First-principles data

When the (0 0 1) surface plane of orthorhombic LaRhO$_{3}$ (lanthanum rhodium oxide) (Pnma, orthorhombic) (terminated by 2 O over O) is calculated with r2SCAN, the outward displacement of the outermost O atoms relative to the slab centre is -0.17 angstrom. We ran r2SCAN+U+rVV10 on the (010) surface of Bi2CoO3(SO4) (Pbcm) (ending in half a plane of O over Co) and found that its outward displacement of the outermost O atoms relative to the slab centre is -0.14 angstrom. When a triclinic Ba$_{3}$Te$_{4}$O$_{11}$(0 1 0) slab (P-1, triclinic) (terminated by Ba over O) is calculated with r2SCAN, the outward displacement of the outermost Ba atoms relative to the slab centre is -0.29 angstrom. We ran r2SCAN on a monoclinic BaSrAuO$_{3}$(1 0 0) slab (C2/m, monoclinic) (terminated by 2 O over BaSr) and found that its outward displacement of the outermost O atoms relative to the slab centre is 0.00 angstrom. We ran r2SCAN+rVV10 on the (210) surface of InGa3Sb4 (P-43m) (ending in half a plane of InGa over Sb) and found that its outward displacement of the outermost In atoms relative to the slab centre is -0.78 angstrom and its outward displacement of the outermost Ga atoms relative to the slab centre is -1.08 angstrom. We ran r2SCAN on a monoclinic Ca$_{3}$SiN$_{3}$F(0 0 1) slab (C2/c, monoclinic) (terminated by CaF over N) (remark: The ionisation energy lies outside the usual range, so it may be wrong) and found that its outward displacement of the outermost F atoms relative to the slab centre is -0.27 angstrom and its outward displacement of the outermost Ca atoms relative to the slab centre is -0.13 angstrom. When the (111) surface of Bi2NiMnO6 (C2/c) (ending in O (out of Bi2O2) over Bi2O (out of Bi2O2) and O) is calculated with r2SCAN+U, the outward displacement of the outermost O atoms relative to the slab centre is -0.05 angstrom. We ran r2SCAN on an orthorhombic SrNb$_{8}$O$_{14}$(1 0 0) slab (Pbam, orthorhombic) (terminated by 3 O (out of 4 O) over O (out of 4 O), 4 Nb, SrO$_{6}$, 4 Nb, 4 O and 4 O) and found that its outward displacement of the outermost O atoms relative to the slab centre is -0.17 angstrom.